{"compound": "orthorhombic Na₂InGaH₄", "space_group": "#38", "method": "optB88-vdW", "volume [Å³ per atom]": 16}
{"compound": "monoclinic Mg₂CdHgSe₄", "space_group": "#6", "system": "+1% (100) biaxial strain", "method": "DFT-r2SCAN", "lowest optical phonon at the zone centre (negative if imaginary) [cm⁻¹]": 20.90}
{"compound": "Au3Cu2", "space_group": "C2/m", "method": "rev-vdW-DF2", "density of states within about 0.4 eV of the Fermi level [states/eV per atom]": 0.298}
{"compound": "hexagonal VIrCo", "space_group": "#194", "system": "-0.75% (0001) biaxial strain", "method": "DFT-r2SCAN", "strain normal to the (0001) plane [%]": 0.434}
{"compound": "monoclinic Ba₄SrAu₂S₇O", "space_group": "#8", "system": "+1.5% (100) biaxial strain", "method": "DFT-HSE06", "remark": "without LO-TO splitting", "highest zone-center phonon frequency [cm⁻¹]": 503}
{"compound": "trigonal SrLa₂Se₃", "space_group": "#164", "method": "WC", "calculated band gap [eV]": 0.0}
{"compound": "orthorhombic BaSr₃Bi₂O", "space_group": "#71", "method": "DFT-PBEsol", "bulk modulus [GPa]": 40}
{"compound": "Co2NiSn4", "space_group": "R-3m", "method": "DFT-r2SCAN", "remark": "without LO-TO splitting", "highest zone-center phonon frequency [cm⁻¹]": 225}